Calculated properties

Formula	Space group	Method	E_f [eV per atom]
GaTi4N2S	P-6m2, No. 187	DFT (r2SCAN)	-1.5
ordered Ti0.2Zr0.8S0.6Se1.4	P3m1, No. 156	optB88-vdW	-1.5